Simulation summary

formula  symmetry  method  computed band gap in the presence of spin-orbit coupling [eV]
AgCuIrO4  Imma  DFT (r2SCAN)  0.00